Computed values

MgY2Se4 [I-4, tetragonal] | r²SCAN | B0: 21 GPa
AsGaCl6 [R-3, rhombohedral] | HSE | B0: 31 GPa